(2×1)-reconstructed Si(100) surface with each dimer atom capped by one H, Co atom (in C3CoNO4; bonded to 3 C and N) of reacted Co(CO)3(NO) (inserted into a surface Si-Si bond), surface concentration Γ = 0.85 nm⁻² by HSE06 ΔSCF on r²SCAN+rVV10 geometries (remark: not checked against measurements; other products may be lower; less sure, as electrons probably drifted into a level that the hole pulls down; less sure for a transition metal in a compound) -> Co 2p3/2 XPS peak shift on the binding-energy scale (zero at Co bonded to N and 3 C in gas-phase Co(CO)3(NO)) -2.04 eV
antipolar Pbca-HfO2 with 3.12% of the host cations replaced by calcium and 1.56% of the oxygen sites left vacant to compensate, coherent with the (001) plane of the polar phase at +2% biaxial strain, in its own most stable orientation, one SQS supercell (Hf31CaO63) by LDA (remark: not checked against measurements) -> smallest pseudocubic lattice constant 4.881 angstrom, length of the middle pseudocubic axis 5.080 angstrom, longest edge of the pseudocubic cell 5.289 angstrom
HfO4Zr (space group No. 65), Au substitutional on Hf by DD-RSH-CAM -> emission FWHM at room temperature for electron capture in charge state -1 0.88 eV
amorphous InGaZnO4 with a low mass density of 5.53 g cm⁻³, O atom (neighbours Zn at 1.88 Å (which has 4 O), In at 2.07 Å (4 O), In at 2.18 Å (5 O); 3.01 Å from the defect) at an O vacancy holding one H (charge 0; as H on metal; the missing O was bonded to 4 In; nearest metals In at 2.1 Å, In at 2.2 Å, In at 2.6 Å, In at 2.7 Å and Ga at 3.6 Å) by LAK on r²SCAN geometries (remark: not checked against measurements; a learned potential made the glass; this form is never the stable one in HSE06) -> ¹⁷O isotropic hyperfine coupling constant -28.9 MHz, smallest-magnitude ¹⁷O A-tensor principal component -18.3 MHz, ¹⁷O hyperfine coupling A_yy (intermediate-magnitude principal value) -18.7 MHz, largest-magnitude principal value of the ¹⁷O hyperfine tensor -49.7 MHz
bare W(110) vs. amorphous Si3N4 (4.3 nm⁻² NH2, 4.3 nm⁻² NH), initial uptake of tetrakis(dimethylamido)molybdenum after the inhibitor acetic acid (100 Pa; a full layer wherever it stays), precursor partial pressure 10 Pa by transition-state theory on rev-vdW-DF2//r²SCAN+rVV10 (no better than guessing on published processes) (remark: this method missed its lab check on sticking probabilities; first steps on ideal surfaces, not a film's selectivity; one patch of a glass that a learned potential made; the reference surface relaxed to a lower form; the slab has a lower form; this approach missed its lab check on selectivity; uptake on Si3N4 may be too low; uptake on W(110) is rough) -> log10 uptake rate on W(110) minus log10 uptake rate on Si3N4 at 150 °C -39.4, log10 uptake rate on W(110) minus log10 uptake rate on Si3N4 at 250 °C -32.5, log10 uptake rate on W(110) minus log10 uptake rate on Si3N4 at 350 °C -27.8
β-Ga2O3 (space group C2/m), P on O's site, threefold (two tetrahedral Ga neighbors) O site, charge +1, P relaxed off the site, no free-carrier scattering, 1e20 defects/cm³ by r²SCAN + T-matrix and Boltzmann transport (remark: this method missed its lab check on dopants that give free carriers; the defect's scattering is probably a little low) -> average phonon-defect scattering rate at 1.5 THz 2.1 ns⁻¹, average phonon-defect scattering rate at 2 THz 13 ns⁻¹, average phonon-defect scattering rate at 3 THz 100 ns⁻¹, average phonon-defect scattering rate at 4 THz 110 ns⁻¹, average phonon-defect scattering rate at 6 THz 100 ns⁻¹
anatase TiO2 with 3 Si for Ti in 8 formula units, one quasi-random cell, stress-free, space group P2, the ideal anatase cell's axes a ≤ b by PBEsol (remark: the same calculation in PBEsol on the r2SCAN+rVV10 structure missed its lab check) -> electronic contribution to the permittivity along a 5.47, optical dielectric constant along the b axis 5.47, high-frequency dielectric constant along c 5.48
reaction of adsorbed TiF4 with adsorbed AlH2 to give adsorbed AlH2F and adsorbed TiF3 on Al-terminated γ-TiAl(110) by rev-vdW-DF2 -> r(Ti···F) of the scissile bond in the transition structure 2.72 angstrom, d_TS(F-Al), forming bond 2.14 angstrom, abs(ν_imag) at the TS, rigid slab 173 cm-1, net Bader charge of the adsorbate at the transition state -2.57 e, ZPE correction to E_a,fwd -0.02 eV
solid Y(diglyme)(hfac)3, molecular crystal, space group Pna21, 4 formula units per primitive cell, hypothetical packing copied from the Tb analogue by rev-vdW-DF2 (remark: this method missed its lab check on differences between like compounds; this functional's sublimation energies depend on the pseudopotentials) -> static-lattice sublimation energy 146.6 kJ mol⁻¹, enthalpy of sublimation at 298 K, estimated as the static sublimation energy minus 2RT 141.6 kJ mol⁻¹, E(unrelaxed isolated molecule) − E(crystal per molecule) 156.8 kJ mol⁻¹, intramolecular energy change on going from the crystal conformation to the relaxed gas-phase conformation -10.2 kJ mol⁻¹
La2B3Cl (space group P-6m2), r2SCAN structure by r²SCAN -> resistivity–mean free path product for transport along a, constant-λ approximation 46.3 ×10⁻¹⁶ Ω m², resistivity–mean free path product for transport along c, constant-λ approximation 34.1 ×10⁻¹⁶ Ω m², ρ_0λ from the directionally averaged conductivity in the constant-mean-free-path approximation 41.4 ×10⁻¹⁶ Ω m²
isolated neutral Ni–Ag diatomic system, lowest-lying electronic state obtained by scalar-relativistic r²SCAN -> HOMO energy at 2.2 Å -3.81 eV
gaseous methanesulfonic acid (MeSO3H), O atom (bonded to S; one of 2 alike), isolated molecule by RPBE ΔSCF on r²SCAN+rVV10 geometries -> O 1s CEBE (vs. vacuum, calibrated to one measured line) 538.28 eV, ΔE_B(O 1s) relative to O bound to 2 H in H2O(g) -1.62 eV
a-Al2O3 (7.2 OH/nm²), reaction C3H7O* + H* → iPrOH at a full inhibitor layer of isopropanol (bound by iPrOH + OH* → C3H7O* + H2O; 3.6 per nm²), supercell area of 1.11 nm² by rev-vdW-DF2//r²SCAN+rVV10 (remark: r2SCAN+rVV10 missed its lab check on layers' densities and losses; one patch of a glass that a learned potential made; the slab has a lower form) -> ΔE‡ 0.77 eV, reaction energy ΔE, products in the adsorbed state 0.34 eV, reaction energy to the separated products 1.35 eV, by-product desorption energy 1.01 eV
Ba3Cd2Sb4 (space group No. 12), r²SCAN geometry, b < c < a setting by r²SCAN (remark: without dispersion, so weakly bound layers or chains may lie too far apart; its Fermi surface is small, so slight doping could change this greatly) -> ⟨v_F⟩ 3.89 ×10⁵ m/s
gaseous Nb(NtBu)(OH), name: (tert-butylimido)(hydroxo)niobium by PBE0-D3(BJ)//ωB97X-D3(BJ) (remark: the singlet is spin-contaminated, so the true gap may differ much; a ground state's spin is unsure) -> singlet–triplet electronic energy gap (E_S − E_T) 0.16 eV
Lu-doped monoclinic Hf0.5Zr0.5O2 (P21/c) with Lu on 18.8% of cation sites and charge-compensating vacancies on 4.69% of O sites, σ = 0, single SQS configuration, Hf13Zr13Lu6O61 by r²SCAN+rVV10 (remark: not checked against measurements; the monoclinic phase is strongly distorted) -> one third of the trace of the optical dielectric tensor 4.52